DFT results

Within r2SCAN+rVV10, AuGa (Pnma) is found to have a density of 12.70 g/cm³, an energy above competing phases of -25 meV/atom, a cohesive energy of 3.64 eV/atom and a states at Fermi level of 0.24 per eV per atom. La₃RhO (Pnma, No. 62) was studied in r2SCAN meta-GGA, where its density equals 7.39 g/cm³, its energy above competing phases equals 28 meV/atom, its cohesive energy equals 5.60 eV/atom and its states at Fermi level equals 0.69 per eV per atom.